First-principles data

formula  space group  system  theory  density of states within about 0.2 eV of the Fermi level [states/eV per atom]  energy relative to the unstrained cell [meV/atom]  uniaxial stress, positive in tension [GPa]
Zr3O  R-3c  +2.25% uniaxial strain along [11-20], other dimensions held  r2SCAN+SOC  0.397  5.929  4.619